1. Mn6FeInO2 in Fm-3m: r2SCAN magnetic moment 2.50 Bohr magnetons per atom